{"formula": "BiEu₂SrNa₃Sb₂", "sg": "Amm2, no. 38", "xc": "r2SCAN+rVV10", "mean Bader basin volume (Na) [Å³]": 10.2, "mean Bader basin volume (Sr) [Å³]": 22.9, "mean Bader basin volume (Eu) [Å³]": 25.6, "mean Bader basin volume (Bi) [Å³]": 62.8, "mean Bader basin volume (Sb) [Å³]": 55.6}
{"formula": "Ti₂ZrScP₂", "sg": "I4mm, no. 107", "xc": "r2SCAN meta-GGA", "mean Bader basin volume (Sc) [Å³]": 11.2, "mean Bader basin volume (Zr) [Å³]": 16.2, "mean Bader basin volume (Ti) [Å³]": 12.5, "mean Bader basin volume (P) [Å³]": 23.4}